Computed values

## Y2TaRu5B2 (P4/mbm)
r2SCAN results
B 2p PDOS per atom integrated over occupied states: 2.4
boron 2p band centre (filled states only, Fermi level at zero): -3.60 eV

## Pd3Cu2Au4 (C2/m)
r2SCAN results
Pd 4d PDOS at E_F (states/eV/Pd atom): 0.29
Cu 3d PDOS at E_F (states/eV/Cu atom): 0.10
Au 5d PDOS at E_F (states/eV/Au atom): 0.078

## trigonal CsSrAsCl6 (P312)
r2SCAN+rVV10 results
NN As–Cl separation: 2.51 Å
NN Sr–Cl separation: 2.87 Å
NN Cs–Cl separation: 3.43 Å

## rhombohedral CoAl3O6 (R3)
r2SCAN+U shifted to the HSE06 gap results
optical absorption edge at 1 μm⁻¹ (direct transitions only): 4.82 eV
computed energy difference ΔE (absorption onset minus band gap): 0.06 eV
optical absorption edge at 10 μm⁻¹ (direct transitions only): 4.98 eV
absorption coefficient at 589 nm from direct transitions: 0.00 per μm
photovoltaic efficiency limit of a 0.5 μm film from direct optical transitions: 0.0 %

## Nb2V2W3 (C2/m)
r2SCAN results
shear modulus G: 62.8 GPa
Young's modulus E: 173 GPa
lateral contraction ratio ν: 0.38
mass density: 12.6 g/cc
B: 231 GPa
A^U: 0.68

## tetragonal Ti2MnNiRh2Al2 (P-4m2)
r2SCAN results
Ti 3d PDOS per atom integrated over occupied states: 2.8
titanium 3d band centre (filled states only, Fermi level at zero): -2.44 eV
Mn 3d PDOS per atom integrated over occupied states: 6.1
manganese 3d band centre (filled states only, Fermi level at zero): -1.16 eV
Ni 3d PDOS per atom integrated over occupied states: 8.9
nickel 3d band centre (filled states only, Fermi level at zero): -2.30 eV

## monoclinic CsKLiH3 (P2_1/m)
r2SCAN shifted to the HSE06 gap results
optical absorption edge at 1 μm⁻¹ (direct transitions only): 4.03 eV
computed energy difference ΔE (absorption onset minus band gap): 0.13 eV
optical absorption edge at 10 μm⁻¹ (direct transitions only): 4.40 eV
absorption coefficient at 589 nm from direct transitions: 0.00 per μm
photovoltaic efficiency limit of a 0.5 μm film from direct optical transitions: 0.0 %

## rhombohedral Zr2Ti3Ir (R-3m)
r2SCAN results
optical absorption per unit volume of a small spherical particle in water between 400 and 700 nm: 12 μm²/μm³
optical absorption per unit volume of a small spherical particle in water between 700 and 1350 nm: 4.6 μm²/μm³